Within optB88-vdW//rev-vdW-DF2, the decomposition of surface-bound CH₃CCH to surface-bound CH₃CC and hydrogen adatom on Ru(10-15) (remark: the same calculation in rev-vdW-DF2 missed its lab check) is found to have an energy barrier for the surface reaction from the adsorbed initial state of 0.15 eV and a transition-state energy referenced to the vapour-phase reactant of -2.88 eV.
MoO(C₂H₄)Cl₂(ads) → MoOCl₂(ads) + C₂H₄(ads) on Mo(110) was studied in r2SCAN+rVV10//rev-vdW-DF2 (remark: the same calculation in rev-vdW-DF2 missed its lab check; further bonds break past the saddle), where its energy barrier for the surface reaction from the adsorbed initial state equals 0.71 eV.